First-principles data

[GGA-PBEsol] TaNb2MoGe8 (space group #6), neutral Ge vacancy (site 8 of 8), supercell size: 24 atoms: average DOS within approximately ±0.4 eV of the Fermi level = 0.546 states/eV per atom
[r2SCAN+D3(BJ)] Ta2NbMo2S10 (space group #1), I replacing S (site 5 of 10), 1 in every 20 substituted: average DOS within approximately ±0.4 eV of the Fermi level = 0.361 states/eV per atom
[BEEF-vdW] Hf4PtSe6Te4 (space group #156), P replacing Te (site 4 of 4), 25% P doping: average DOS within approximately ±0.4 eV of the Fermi level = 0.289 states/eV per atom
[HSE12] Pd3B (space group Pnma), Ni substituting for Pd (14-fold site), 1 in 24: average DOS within approximately ±0.4 eV of the Fermi level = 0.252 states/eV per atom
[r2SCAN+SOC] L12 AuCu3, Hf replacing Au, 1 in every 8 substituted: average DOS within approximately ±0.4 eV of the Fermi level = 0.322 states/eV per atom
[HSE06] Mo2CoAl9 (space group #1), neutral Al vacancy (site 1 of 5), supercell size: 36 atoms: average DOS within approximately ±0.4 eV of the Fermi level = 0.324 states/eV per atom
[GGA-PBEsol] Sr2Au3Ga4Bi (space group C222): average DOS within approximately ±0.4 eV of the Fermi level = 0.376 states/eV per atom
[rMS-RPBEl] rock-salt InAs (remark: doubtful): average DOS within approximately ±0.4 eV of the Fermi level = 0.551 states/eV per atom
[HSE06] Ti2PtCuAl2 (space group #187): average DOS within approximately ±0.4 eV of the Fermi level = 0.562 states/eV per atom
[r²SCAN] tetragonal Fe2B (space group #140), O replacing B, 25% O doping: average DOS within approximately ±0.4 eV of the Fermi level = 0.496 states/eV per atom, spin polarisation of the electronic states near the Fermi level = -36.08 %, M_tot per cell = 20.87 μB, maximum spin magnetic moment on a single atom = 2.709 μB
[GGA-PBEsol] Cu3NiTeSe3 (space group R3m): average DOS within approximately ±0.4 eV of the Fermi level = 0.740 states/eV per atom, isotropic shear modulus μ (Hill approximation) = 14.27 GPa, Young's modulus (Voigt–Reuss–Hill average) = 37.09 GPa, maximum zone-centre vibrational frequency of the computational cell = 235.6 cm-1, ΔH_mix relative to Cu3NiTe4 (P-43m) and Cu3NiSe4 (P-43m) = -8.486 meV atom⁻¹, Voigt-Reuss-Hill Poisson ratio ν_VRH = 0.300
[r²SCAN] LaPdAl11 (space group P-1), neutral Al vacancy (next to 10 Al), 26-atom cell: average DOS within approximately ±0.4 eV of the Fermi level = 0.402 states/eV per atom